Calculated properties

r2SCAN predicts that the GaIr<sub>2</sub>O<sub>6</sub>(10-10) surface in P321 has a work function of 6.20 eV. r2SCAN gives the (111) surface of CoNiAl2 in P4/mmm a work function of 4.67 eV. r2SCAN gives the In<sub>7</sub>Pt<sub>2</sub>Zr(118) surface in I4/mmm a work function of 4.23 eV. r²SCAN+rVV10 predicts that the (001) surface of LaScGa in P4/nmm has a work function of 2.39 eV.